Computed values

With r2SCAN, we obtain for Sc6GaP2S3 in C2/m a states at the Fermi level of 0.27 per eV per atom.
With r2SCAN, we obtain for ytterbium(II) fluoride in P4_2/mnm a states at the Fermi level of 0.84 per eV per atom.